{"compound": "the reactant complex of the gas-phase protolysis Al(C2H5)(CH3O)2 + CH3OH → Al(CH3O)3 + C2H6", "system": "singlet", "method": "ωB97X-D3(BJ)", "Al-C distance (bond that the reaction breaks) [Å]": 1.95, "Al-C Mayer bond order (bond that the reaction breaks)": 1.04, "H-O distance (bond that the reaction breaks) [Å]": 0.97, "H-O Mayer bond order (bond that the reaction breaks)": 0.91, "Al-O distance (bond that the reaction forms) [Å]": 1.97, "Al-O Mayer bond order (bond that the reaction forms)": 0.50}
{"compound": "transition state of the gas-phase ligand exchange Rh(EtCp)(chd) + Al(CH3)3 → Rh(CH3)(chd) + Al(EtCp)(CH3)2", "system": "singlet path, step 1 of 2; chd: 1,3-cyclohexadiene", "method": "ωB97X-D3(BJ)", "Al-C distance (bond that the reaction forms) [Å]": 2.42, "Al-C Mayer bond order (bond that the reaction forms)": 0.36}
{"compound": "reactant adduct in the vapor-phase protolysis step Al(CH3)2Cl + CH3CH2OH → Al(CH3CH2O)(CH3)Cl + CH4", "system": "2S+1 = 1", "method": "ωB97X-D3(BJ)", "Al-C distance (bond that the reaction breaks) [Å]": 1.96, "Al-C Mayer bond order (bond that the reaction breaks)": 1.06, "H-O distance (bond that the reaction breaks) [Å]": 0.97, "H-O Mayer bond order (bond that the reaction breaks)": 0.93, "Al-O distance (bond that the reaction forms) [Å]": 1.97, "Al-O Mayer bond order (bond that the reaction forms)": 0.47}
{"compound": "the transition state of the gas-phase protolysis Al(CH3)3 + (CH3)2NNH2 → Al(CH3N(CH3)NH)(CH3)2 + CH4", "system": "singlet path", "method": "ωB97X-D3(BJ)", "Al-C distance (breaking bond) [Å]": 2.17, "Al-C Mayer bond order (breaking bond)": 0.59, "H-N distance (breaking bond) [Å]": 1.33, "H-N Mayer bond order (breaking bond)": 0.38, "Al-N distance (forming bond) [Å]": 1.93, "Al-N Mayer bond order (forming bond)": 0.66}